DFT results

gamma-GaSe (R3m), gallium vacancy defect, Wyckoff site 3a, (x, y, z) = (0, 0, 0.1), atomic chemical potentials minimizing the defect formation energy
functional: r²SCAN+rVV10 with HSE06 band edges
remark: further charges may be stable
E_form (E_F at midgap): 1.44 eV

La4RuAu3 (Pm), (001) face, terminated by Au over La
functional: r2SCAN
work function: 3.58 eV

C6H11N3 (C2/c), hydrogen vacancy defect, on the 8f position with (x, y, z) = (0.25, 0.42, 0.23)
functional: DD-RSH-CAM
E(0/+) - E_VBM: 3.56 eV
E_CBM - E(0/+): 3.98 eV
E(-/0) - E_VBM: 5.90 eV
E_CBM - E(-/0): 1.64 eV

LaYPt2Ga2 (P-3m1), (10-10) surface, ending in half a plane of LaY over PtGa
functional: r2SCAN
isotropic part of the surface stress tensor (positive for tension): 0.5 N/m

ScWN3 (R3c), (11-20) face, terminated by a half layer of N over a half layer of N and N, from the bulk band edges
functional: r2SCAN
electron affinity χ: 4.65 eV

TlRe3Se4Cl2 (P-1), O on Cl's site, site 2i at 0.08 0.92 0.24, in the growth that favours it most
functional: r²SCAN+rVV10 with HSE06 band edges
remark: further charges may be stable
E_form (E_F at midgap): 1.03 eV

Sc5Se6 (C2/m), (001) face, terminated by a half layer of Sc over 3 Se
functional: r2SCAN
work function: 2.03 eV

CrCoP (Pnma)
functional: r2SCAN
d_NN(Co–P): 2.20 Å
d_NN(Cr–P): 2.43 Å

YSeF (P21/m), selenium on the fluorine site, at (0.55, 0.25, 0.04), Wyckoff 2e, for the growth condition that minimizes the defect's E_f
functional: r²SCAN with HSE06 band edges
defect formation energy at the valence band maximum (q = +1): 0.84 eV
defect formation energy at the valence band maximum (q = -1): 3.36 eV

Sr2CaP2 (Ibam), lithium replacing calcium, under the most favorable growth conditions for the defect
functional: r²SCAN+rVV10 with HSE06 band edges
E_form (E_F at midgap): 0.38 eV

HgCd3Cl8 (R-3m), chlorine vacancy defect, Wyck. 18h, x/a = 0.16, y/b = 0.84, z/c = 0.58
functional: HSE06
E(-/+) - E_VBM: 2.46 eV
E_CBM - E(-/+): 1.32 eV

1T-TiTe2 (P-3m1), Te migration by the vacancy mechanism, path: the easiest that leads in all three directions
functional: r²SCAN+rVV10 on a learned potential's paths
activation energy for migration in all three dimensions: 2.61 eV